Computed values

Na5HCl4 [I4/mmm], neutral vacancy on the sodium sublattice (next to 2 Cl and 4 H), pure-element reservoirs, 30-atom supercell | PBEsol+D3(BJ) (remark: doubtful: it includes the strain energy of another functional's geometry) | E_f: 3.31 eV
Cu8SnGe [P422] | WC | electronic density of states near the Fermi level (within about 0.4 eV): 0.308 states/eV per atom